Simulation summary

## nickel sulfide (NiS2) [P63mc], uniaxially strained by -1.2% along [11-20]
PBEsol+DMFT results
largest persistent d-electron local moment in the paramagnet: 0.051 μ_B
largest instantaneous d-electron local moment: 1.112 μ_B
quasiparticle mass enhancement: 1.107

## FeS2I [C2/m], +4.5% biaxial strain in the (001) plane
PBEsol+DMFT results
largest persistent d-electron local moment in the paramagnet: 0.789 μ_B
largest instantaneous d-electron local moment: 1.747 μ_B
quasiparticle mass enhancement: 1.856